CrMn2 [Fd-3m], on the lattice of WMn2; r2SCAN (remark: doubtful); electronic density of states near the Fermi level (within about 0.2 eV): 1.410 states/eV per atom; DOS spin polarization near EF: 46.69 %; maximum local spin moment: 1.621 μB